First-principles data

Compound; Symmetry; System; Method; Nuclear quadrupole splitting of Au [mm/s]; Gold electric field gradient (Vzz) [×10²¹ V/m²]; Au quadrupolar asymmetry parameter ηQ
tetragonal AuGa2PtSr; P4/nmm; 197Au Mössbauer parameters; r2SCAN meta-GGA; 1.19; 11.2; 0.00